- Mg2CdC3N6 in C2/m: r²SCAN density 3.354 g/cm³, mean distance to the nearest neighbour 1.485 Å, lattice constant a 5.807 Å, lattice constant b 10.06 Å, lattice constant c 5.126 Å, β of the conventional cell 111.7 °